Q: What does PBEsol give for a sheet of WSeTe (remark: doubtful)?
A: The ionization potential is 4.67 eV.